formula & symmetry & case & functional & remark & result \\
\hline
Zr2TiSe3Te3 & Cm & sheet, 2 layers & MS0 & - & work function φ 5.0 eV \\
(100)-oriented CrB-type YGe surface & Cmcm & d_slab = 8.5 Å & DFT-PBEsol & - & work function φ 3.8 eV \\
Sr2Pb & Pnma & (001) surface, 20.2 Å film & DFT-r2SCAN & - & surface formation energy 0.5 J m⁻² \\
BaHf3N4 & P63/mmc & Zr substituting for Hf (site 2 of 2), 1 in 18 & DFT-r2SCAN & - & ΔE_sub 0.0 eV \\
Pt2Au3Ag2 & C2/m & (001) surface, 17.0 Å film & DFT-r2SCAN & - & DOS near E_F (about ±0.2 eV) 0.443 states/eV per atom \\
TaRuCoZn & F-43m & Fe substituting for Ru, 1 in 8 & DFT-r2SCAN & - & DOS near E_F (about ±0.4 eV) 0.239 states/eV per atom \\
IrAsTe & P21/c & - & DFT-PBEsol & - & G_Hill 83.27 GPa; polycrystalline Young's modulus (Hill) 210.1 GPa; Poisson's ratio (Voigt–Reuss–Hill average) 0.261; polycrystalline longitudinal sound velocity 4.896 km/s; isotropic aggregate V_S 2.783 km/s; θ_D from the mean sound velocity 337.5 K \\
Sr2Ru2O7 & I41/amd & N substituting for O (next to 4 Sr), 1 in 28 & MACE-MPA-0 (machine-learned potential) & - & ΔE_sub 5.3 eV \\
open-framework Si (Si24) & Cmcm & Se substituting for Si (site 1 of 3), 1 in 36 & rev-vdW-DF2 & - & computed gap between the highest occupied and lowest unoccupied levels 0.000 eV \\
Ti8Co2PdSb4 & C2 & Hf on the Ti site (Hf_Ti), 1 in every 16 substituted & r²SCAN+SOC & doubtful: it includes the strain energy of another functional's geometry & ΔE_sub 0.1 eV \\
cubic perovskite SrSiO3 & - & Ir on the Si site (Ir_Si), 25% Ir doping & DFT-HSE06 & doubtful: the run may have ended in a false, metastable or unconverged electronic or spin state & computed maximum bandgap in the neighbourhood of the Fermi energy 2.771 eV; computed gap between the highest occupied and lowest unoccupied levels 0.232 eV; largest atomic spin magnetic moment 0.555 μB \\
(100)-oriented Hf2WTiO8 surface & Cmm2 & d_slab = 10.0 Å & HISS & doubtful: it includes the strain energy of another functional's geometry & surface formation energy 1.1 J m⁻² \\
Lu2BiO2 & I4/mmm & (101) surface, 3.6 Å film & r²SCAN+D3(BJ)-ATM & - & surface formation energy 1.0 J m⁻² \\
KRb3CdP2 & R3m & - & r²SCAN+D3(BJ) & - & electron effective mass 0.28 m₀ \\
HfSHBr & - & Ta on the Hf site (Ta_Hf) in a sheet, 1 in every 9 substituted & DFT-HSE06 & - & computed maximum bandgap in the neighbourhood of the Fermi energy 1.743 eV; computed gap between the highest occupied and lowest unoccupied levels 0.994 eV; total magnetic moment per cell 1 μB; largest atomic spin magnetic moment 0.634 μB \\
Ag2Cu2In & R-3m & - & DFT-PBEsol & - & lowest Γ-point phonon frequency excluding acoustic modes (imaginary reported as negative) 43.71 cm-1 \\